Calculated properties

Q: What does r2SCAN meta-GGA give for a Vac_Se× center (site 1 of 3) in orthorhombic Zn₆SSe₅ (space group Pmm2) (24-atom supercell, referenced to the pure elements)?
A: The ΔEf is 3.97 eV.

Task: estimate the r2SCAN meta-GGA result for a neutral P vacancy (next to 1 Al and 3 In) in InAl3P3As (space group R3m) (32-atom cell, from the pure elements) (remark: doubtful).
Answer: ΔEf 2.82 eV

Q: What does BEEF-vdW give for a Vac_Pt× center (site 3 of 4) in tetragonal MoPt₉Cu₂ intermetallic (space group P4/mmm) (48-atom supercell, referenced to the pure elements) (remark: doubtful: it includes the strain energy of another functional's geometry)?
A: The ΔEf is 1.08 eV.

Q: What does GGA-PBEsol give for a Vac_O× center in tetragonal K₅CoSeO₂ (space group P4/mmm) (36-atom supercell, referenced to the pure elements)?
A: The ΔEf is 5.77 eV.

Q: What does r2SCAN meta-GGA give for a Sn_Ca× center in hexagonal Ca₃CoIn₃Sn₂ intermetallic (space group P-62m) (27-atom supercell, referenced to the pure elements)?
A: The ΔEf is 1.24 eV.

Task: estimate the rVV10 result for a Hf_Zr× center (site 2 of 2) in monoclinic HfZr₂TaSe₈ (hafnium zirconium tantalum selenide) (space group P2/m) (24-atom supercell, referenced to the pure elements).
Answer: ΔEf 0.11 eV

Q: What does r2SCAN meta-GGA give for a Vac_Nb× center (next to 6 Se) in orthorhombic NbMoSSe₃ (space group Pmm2) (24-atom supercell, referenced to the pure elements) (remark: doubtful: it includes the strain energy of another functional's geometry)?
A: The ΔEf is 5.07 eV.

Q: What does r²SCAN+rVV10 give for a Va_V× center (site 1 of 4) in cubic V₁₅Al intermetallic (space group Pm-3m) (Al-rich limit, 32-atom supercell)?
A: The ΔEf is 2.51 eV.

Q: What does HSE06 hybrid DFT give for a Vac_Rh× center (site 1 of 3) in tetragonal La₂ZrRh₄Sb₃ (lanthanum zirconium rhodium antimonide) (space group P-4m2) (30-atom supercell, referenced to the pure elements) (remark: doubtful: it includes the strain energy of another functional's geometry)?
A: The ΔEf is 1.37 eV.

Q: What does r2SCAN meta-GGA give for a neutral Mo-on-W antisite (site 2 of 2) in NbW4MoC6 (space group P-6m2) (48-atom cell, from the pure elements)?
A: The ΔEf is 0.03 eV.

Task: estimate the r²SCAN+SOC result for a Zn_Zr× center (site 2 of 3) in orthorhombic YZr₅Zn₆ intermetallic (space group Immm) (24-atom supercell, referenced to the pure elements) (remark: doubtful: it includes the strain energy of another functional's geometry).
Answer: ΔEf 0.96 eV

Task: estimate the PET-OMat-S (machine-learned potential) result for a Vac_Ga× center (14-fold site) in rhombohedral CrRh₄Ga₃ intermetallic (space group R-3m) (32-atom supercell, referenced to the pure elements).
Answer: ΔEf 2.10 eV

Q: What does HSE06 hybrid DFT give for a Vac_Ti× center (6-fold site) in monoclinic Ti₁₀CuSb₅ (titanium copper antimonide) (space group C2) (32-atom supercell, referenced to the pure elements) (remark: doubtful: it includes the strain energy of another functional's geometry)?
A: The ΔEf is 1.77 eV.

Task: estimate the r²SCAN+D4 result for a Vac_N× center (site 1 of 2) in orthorhombic Al₄N₃P (space group Cmc2₁) (48-atom supercell, referenced to the pure elements) (remark: doubtful: it includes the strain energy of another functional's geometry).
Answer: ΔEf 4.54 eV

Q: What does r2SCAN meta-GGA give for a Si_Pt× center (site 2 of 3) in orthorhombic Ca₂ScPt₄Si₃ (calcium scandium platinum silicide) (space group C222) (30-atom supercell, referenced to the pure elements) (remark: doubtful: it includes the strain energy of another functional's geometry)?
A: The ΔEf is 1.79 eV.

Q: What does PET-OMAD-S (machine-learned potential) give for a neutral S vacancy (site 4 of 4) in ScBiS2 (space group P1) (32-atom cell, from the pure elements)?
A: The ΔEf is 2.26 eV.

Task: estimate the GGA-PBEsol result for a Vac_Zn× center (12-fold site) in orthorhombic Mg₂Ir₃Zn₃ intermetallic (space group Amm2) (24-atom supercell, referenced to the pure elements).
Answer: ΔEf 2.79 eV

Q: What does MACE-MPA-0 (machine-learned potential) give for a Ru_Si× center in tetragonal Sc₄Ru₃Si (scandium ruthenium silicide) (space group P4/mmm) (32-atom supercell, referenced to the pure elements)?
A: The ΔEf is 0.55 eV.

Task: estimate the DFT-LDA result for a Ta_W× center in tetragonal TaWMoSi₆ (tantalum tungsten molybdenum silicide) (space group I4mm) (36-atom supercell, referenced to the pure elements) (remark: doubtful: it includes the strain energy of another functional's geometry).
Answer: ΔEf -0.26 eV

Q: What does optPBE-vdW give for a Vac_La× center (20-fold site) in monoclinic La₃Pt₇Ag₂ intermetallic (space group C2/m) (36-atom supercell, referenced to the pure elements) (remark: doubtful: it includes the strain energy of another functional's geometry)?
A: The ΔEf is 2.61 eV.

Q: What does r2SCAN meta-GGA give for a Kᵢ× center in tetragonal K₂NiBr₅ (potassium nickel bromide) (space group I4mm) (32-atom supercell, referenced to the pure elements) (remark: doubtful)?
A: The ΔEf is -3.37 eV.

Q: What does rVV10 give for a Se_Te× center (site 1 of 3) in hexagonal W₃MoSe₂Te₆ (space group P-6m2) (36-atom supercell, referenced to the pure elements)?
A: The ΔEf is -0.71 eV.

Task: estimate the HSE06 hybrid DFT result for a Vac_Hf× center in orthorhombic Zn₂HfO₄ (zinc hafnium oxide) (space group Imma) (28-atom supercell, referenced to the pure elements) (remark: doubtful: it includes the strain energy of another functional's geometry).
Answer: ΔEf 16.65 eV

Task: estimate the GGA-PBEsol result for an As_Sb× center (site 1 of 2) in monoclinic Al₆P₃AsSb₂ (space group Pm) (24-atom supercell, referenced to the pure elements).
Answer: ΔEf -0.70 eV

Q: What does GGA-PBEsol give for a Ga_Ir× center (site 3 of 3) in tetragonal Ca₂Ir₄ZnGa₃ intermetallic (space group P-4m2) (30-atom supercell, referenced to the pure elements)?
A: The ΔEf is 0.33 eV.

Task: estimate the r²SCAN-L result for a Vac_Pd× center (13-fold site) in tetragonal Zr₃Pd₂Zn intermetallic (space group P4mm) (24-atom supercell, referenced to the pure elements) (remark: doubtful: it includes the strain energy of another functional's geometry).
Answer: ΔEf 1.86 eV

Q: What does HSE06 hybrid DFT give for a Mg_La× center in rhombohedral Ca₃Mg₈La intermetallic (space group R3m) (48-atom supercell, referenced to the pure elements) (remark: doubtful: it includes the strain energy of another functional's geometry)?
A: The ΔEf is 0.66 eV.

Task: estimate the SevenNet-0 (machine-learned potential) result for a Vac_Sn× center in anatase-type SnO₂ (space group I4₁/amd) (Sn-rich limit, 30-atom supercell).
Answer: ΔEf 11.04 eV

Task: estimate the HSE06 hybrid DFT result for a Siᵢ× center in orthorhombic Ca₅InSi₂ (calcium indium silicide) (space group Fmmm) (32-atom supercell, referenced to the pure elements) (remark: doubtful: it includes the strain energy of another functional's geometry).
Answer: ΔEf 0.52 eV

Q: What does MACE-MPA-0 (machine-learned potential) give for a Ptᵢ× center in trigonal SrPt₂O₆ (strontium platinum oxide) (space group P-31m) (27-atom supercell, referenced to the pure elements)?
A: The ΔEf is -0.63 eV.

Task: estimate the r²SCAN+rVV10+SOC result for a Vac_Au× center (site 1 of 3) in tetragonal La₂Au₄Al₃Si (lanthanum gold aluminum silicide) (space group P-4m2) (30-atom supercell, referenced to the pure elements) (remark: doubtful: it includes the strain energy of another functional's geometry).
Answer: ΔEf 1.97 eV

Q: What does GGA-PBEsol give for a K_Ca× center in monoclinic K₂CaSnO₄ (potassium calcium tin oxide) (space group P2/m) (32-atom supercell, referenced to the pure elements)?
A: The ΔEf is 5.58 eV.